Calculated properties

PBEsol run on CoIr₃Ti₂ (R-3m) (remark: without LO-TO splitting) finished: highest-frequency Γ mode without LO–TO splitting = 344 cm⁻¹